First-principles data

Q: What does r²SCAN give for the Al-Cl pair (Al on Ru's site and Cl off-centre on a vacant Ru site) in Ru (space group P63/mmc) (96-site supercell, 3.15 Å apart, on lattice sites 2.65 Å apart, sharing no host neighbours, Cl beside 4 Ru)?
A: The shortest Cl-Ru distance is 2.35 Å and the displacement of Cl off the lattice site is 0.52 Å.